## Heusler AgAuZn2, relaxed using the r2SCAN functional
HSE06 + Boltzmann transport with a constant relaxation time results
remark: the same calculation in r2SCAN missed its lab check on Hall coefficients for a constant mean free path
ordinary weak-field Hall coefficient at 295 K (negative if electron-like): 0.440 ×10⁻¹⁰ m³/C

## As3 Ba1 in C2/m, no. 12, r²SCAN geometry, cell setting with c < b < a
r2SCAN + Boltzmann transport with a constant relaxation time results
remark: this method missed its lab check on Hall coefficients for a constant mean free path; without dispersion, so weakly bound layers or chains may lie too far apart; its Fermi surface is small, so slight doping could change this greatly; it has a gap, or nearly one, in some functional, so may be no metal; so anisotropic that a polycrystal's value can lie far from the mean
ordinary weak-field Hall coefficient at 295 K (negative if electron-like) (averaged over directions): -368 ×10⁻¹⁰ m³/C

## Ge1 Ir1 Y1 in Pnma, no. 62, crystal structure from r2SCAN, cell edges b, a, c in order of increasing length
r2SCAN with spin–orbit coupling + Boltzmann transport with a constant relaxation time results
remark: the same calculation in r2SCAN missed its lab check on Hall coefficients for a constant mean free path; the mean Hall coefficient's sign depends on the scattering that is assumed
ordinary weak-field Hall coefficient at 295 K (negative if electron-like) (field along a): 6.70 ×10⁻¹⁰ m³/C
ordinary weak-field Hall coefficient at 295 K (negative if electron-like) (field along b): 2.56 ×10⁻¹⁰ m³/C
ordinary weak-field Hall coefficient at 295 K (negative if electron-like) (field along c): -3.29 ×10⁻¹⁰ m³/C
ordinary weak-field Hall coefficient at 295 K (negative if electron-like) (averaged over directions): 1.99 ×10⁻¹⁰ m³/C

## Ge1 La1 Ru1 in P4/nmm, no. 129, relaxed using the r2SCAN functional
r2SCAN with spin–orbit coupling + Boltzmann transport with a constant mean free path results
remark: the same calculation in r2SCAN missed its lab check; a component's sign depends on the scattering that is assumed
ordinary weak-field Hall coefficient at 295 K (negative if electron-like) (field along a): 0.669 ×10⁻¹⁰ m³/C
ordinary weak-field Hall coefficient at 295 K (negative if electron-like) (field along c): 3.69 ×10⁻¹⁰ m³/C
ordinary weak-field Hall coefficient at 295 K (negative if electron-like) (averaged over directions): 1.68 ×10⁻¹⁰ m³/C

## orthorhombic PdSi, crystal structure from r2SCAN, cell edges b, a, c in order of increasing length
LAK + Boltzmann transport with a constant mean free path results
remark: the same calculation in r2SCAN missed its lab check
ordinary weak-field Hall coefficient at 295 K (negative if electron-like) (field along a): 0.690 ×10⁻¹⁰ m³/C
ordinary weak-field Hall coefficient at 295 K (negative if electron-like) (field along b): -3.78 ×10⁻¹⁰ m³/C
ordinary weak-field Hall coefficient at 295 K (negative if electron-like) (field along c): 0.155 ×10⁻¹⁰ m³/C
ordinary weak-field Hall coefficient at 295 K (negative if electron-like) (averaged over directions): -0.979 ×10⁻¹⁰ m³/C

## Ag5 Ba1 in P6/mmm, no. 191, relaxed using the r2SCAN functional
HSE06 + Boltzmann transport with a constant relaxation time results
remark: the same calculation in r2SCAN missed its lab check on Hall coefficients for a constant mean free path; a component's sign depends on the scattering that is assumed; so anisotropic that a polycrystal's value can lie far from the mean
ordinary weak-field Hall coefficient at 295 K (negative if electron-like) (field along a): 0.490 ×10⁻¹⁰ m³/C
ordinary weak-field Hall coefficient at 295 K (negative if electron-like) (field along c): -5.04 ×10⁻¹⁰ m³/C
ordinary weak-field Hall coefficient at 295 K (negative if electron-like) (averaged over directions): -1.35 ×10⁻¹⁰ m³/C

## monoclinic PdBi2, structure optimized with r2SCAN, axes chosen so that a > c > b
LAK + Boltzmann transport with a constant mean free path results
remark: the same calculation in r2SCAN missed its lab check
ordinary weak-field Hall coefficient at 295 K (negative if electron-like) (averaged over directions): 2.10 ×10⁻¹⁰ m³/C

## Lu5Tl3 in P63/mcm, r2SCAN structure
PBEsol + Boltzmann transport with a constant mean free path results
remark: the same calculation in r2SCAN missed its lab check; the mean Hall coefficient's sign depends on the scattering that is assumed
ordinary weak-field Hall coefficient at 295 K (negative if electron-like) (field along a): 1.95 ×10⁻¹⁰ m³/C
ordinary weak-field Hall coefficient at 295 K (negative if electron-like) (field along c): -1.58 ×10⁻¹⁰ m³/C
ordinary weak-field Hall coefficient at 295 K (negative if electron-like) (averaged over directions): 0.772 ×10⁻¹⁰ m³/C